Calculated properties

| compound | space group | system | functional | remark | result |
|---|---|---|---|---|---|
| La5Ag4Cd | #123 | under biaxial strain of -1% in the (001) plane | DFT-r2SCAN | doubtful | total energy per atom referenced to zero strain 1.096 meV/atom |
| AgInTeS | #24 | [100] axis strained uniaxially by -2% | DFT-PBEsol | - | total energy per atom referenced to zero strain 0.781 meV/atom; uniaxial stress (tension positive) -0.422 GPa |
| hexagonal gadolinia | #164 | under biaxial strain of +1% in the (10-10) plane | rigid-ion Morse (force field) | - | total energy per atom referenced to zero strain -0.429 meV/atom; mean in-plane stress (negative in compression) -0.396 GPa |
| Ga5Al3Se5S3 | #156 | [1-100] axis strained uniaxially by -0.75% | rev-vdW-DF2 | - | total energy per atom referenced to zero strain 0.419 meV/atom; uniaxial stress (tension positive) -0.679 GPa |
| Au5Al | #123 | under biaxial strain of -0.8% in the (001) plane | EAM (force field) | doubtful: it relaxed to a cell whose proportions differ from the given one's by over 8% | total energy per atom referenced to zero strain 0.293 meV/atom; mean in-plane stress (negative in compression) -0.300 GPa |
| VPd3 | #221 | +1% (001) biaxial strain, out-of-plane dimension fixed | MEAM (force field) | - | total energy per atom referenced to zero strain 4.067 meV/atom; mean in-plane stress (negative in compression) 4.373 GPa |
| ordered Ge0.375Sn0.375Si0.25 | #8 | under biaxial strain of +0.5% in the (001) plane | GFN1-xTB (tight binding) | - | total energy per atom referenced to zero strain 0.343 meV/atom; mean in-plane stress (negative in compression) 0.417 GPa |
| MgLa2SiO6 | #148 | under biaxial strain of -3.6% in the (0001) plane | DFT-r2SCAN | - | total energy per atom referenced to zero strain 38.11 meV/atom; mean in-plane stress (negative in compression) -15.99 GPa |
| Cd3CaO4 | Cmmm | -0.5% biaxial strain in the (001) plane | DFT-PBEsol | - | total energy per atom referenced to zero strain 0.513 meV/atom; mean in-plane stress (negative in compression) -1.078 GPa |
| Ti3VCrN5 | #160 | under biaxial strain of +2% in the (0001) plane | DFT-HSE06 | doubtful | total energy per atom referenced to zero strain 13.63 meV/atom; mean in-plane stress (negative in compression) 11.58 GPa |
| Fe3Ge | #221 | [001] axis strained uniaxially by -1% | MACE-MPA-0 (machine-learned potential) | - | total energy per atom referenced to zero strain 0.306 meV/atom; uniaxial stress (tension positive) -0.766 GPa |
| PdNi7Si8 | #8 | +2% (010) biaxial strain, out-of-plane dimension fixed | GFN1-xTB (tight binding) | doubtful: it relaxed to a cell whose proportions differ from the given one's by over 8% | total energy per atom referenced to zero strain 7.774 meV/atom; mean in-plane stress (negative in compression) 4.078 GPa |
| strontium pyrotantalate | #36 | under biaxial strain of +1% in the (001) plane | DFT-PBEsol | - | total energy per atom referenced to zero strain 2.227 meV/atom; mean in-plane stress (negative in compression) 2.808 GPa |
| Mg2GeSiO6 | #9 | [001] axis strained uniaxially by +2.4% | DFT-r2SCAN | - | total energy per atom referenced to zero strain 3.652 meV/atom; uniaxial stress (tension positive) 4.917 GPa |
| Hf2TiPd4P4 | #6 | [001] axis strained uniaxially by -0.75% | PET-OMat-S (machine-learned potential) | - | total energy per atom referenced to zero strain 0.553 meV/atom; uniaxial stress (tension positive) -1.429 GPa |
| HfRhPb | #62 | [100] axis strained uniaxially by +0.75% | MACE-MPA-0 (machine-learned potential) | - | total energy per atom referenced to zero strain 0.258 meV/atom; uniaxial stress (tension positive) 0.559 GPa |